Simulation summary

hexagonal Mg3NiRu2Sn3 (space group P-62m) by r²SCAN -> absorption cross section per unit volume of a small sphere in water from 400 to 700 nm 15 μm²/μm³, absorption cross section per unit volume of a small sphere in water from 700 to 1350 nm 6.7 μm²/μm³